With MACE-MPA-0 (machine-learned potential), we obtain for In2Al2SbAs3 [P-4m2, No. 115] (uniaxial strain ε = -1.5% along [001]) a volume of 27.5 Å³/atom.
Calculations on TiMo5Pt2 [P-4m2, No. 115] with DFT-r2SCAN yield a density of 12.27 g/cm³, a mean distance to the nearest neighbour of 2.542 Å, a lattice constant a of 4.988 Å, a lattice constant c of 4.994 Å and a mean distance from the Ti site to its 14 nearest neighbours of 2.901 Å.
With WC, we obtain for SrPdH6 [R-3m] (-0.75% uniaxial strain along [0001]) an energy relative to the unstrained cell of 0.085 meV/atom and a uniaxial stress, positive in tension of -0.380 GPa.
Calculations on Hg4Zn3Se2Te5 [R3m, No. 160] (+2.4% (11-20) biaxial strain) with GAM yield a volume of 35.1 Å³/atom.
With vdW-DF2, we obtain for Ti2WC2Si [P3m1] a volume of 12.7 Å³/atom.
Calculations on WSe3 [Im-3] (-3% biaxial strain in the (001) plane, other dimensions held) with DFT-HSE06 yield a theoretical band gap of 0.00 eV.
With DFT-PBEsol, we obtain for Al3AsSb2 [Imm2, No. 44] (at p = 4.5 GPa) a theoretical smallest direct gap of 0.903 eV.
With DFT-r2SCAN, we obtain for ordered CdS0.4Te0.6 [I-4m2, No. 119] a hole mass (harmonic mean over directions) of 0.259 m_e.
Calculations on Al2Sn4O11 [P-1] with r2SCAN+D3(BJ) yield a static dielectric constant of 9.0.
Calculations on half-Heusler NbCoGe with DFT-r2SCAN yield a static dielectric constant of 31.9.
With PET-OMat-S (machine-learned potential), we obtain for PdCuZnAl [P4mm, No. 99] a volume of 13.8 Å³/atom.
Calculations on AuMgBi [P3m1] with DFT-PBEsol (remark: without LO-TO splitting) yield a highest zone-center phonon frequency of 226 cm-1.
Calculations on Ca3MgPAsI2 [Pm] with DSH yield a theoretical smallest direct gap of 2.773 eV.
With RPA@r2SCAN, we obtain for CdTaN2 [P4/mmm] a formation energy of -0.08 eV/atom.
With DFT-PBEsol, we obtain for ordered Sn0.25Si0.75 [R3m, No. 160] (-0.8% (0001) biaxial strain) an energy relative to the unstrained cell of 1.692 meV/atom and a mean in-plane stress, positive in tension of -1.345 GPa.
With r2SCAN+SOC, we obtain for Al2ScPd3 [P4/mmm, No. 123] a theoretical band gap of 0.00 eV.